HfCl4 adsorbed on amorphous WO3 slab with a surface OH density of 4.1 per nm², modeling the native oxide on tungsten (1.46 nm² cell, gas at 10 Pa) was studied in transition-state theory on rev-vdW-DF2//r²SCAN+rVV10 (remark: not checked against measurements; one patch of a glass that a learned potential made), where its log10 of the equilibrium fractional coverage by the intact molecule, ignoring reactions (250 °C) equals -4.2. Within r²SCAN+rVV10, polar orthorhombic (Pca21) HfO2 with Gd on 3.12% of the cation sites and Ta on 3.12% of the cation sites (stress-free, one quasi-random Hf30GdTaO64 cell) is found to have a volume per cation site of 33.26 Å³ and a mean polar displacement of the anions from their fluorite sites of 0.286 Å.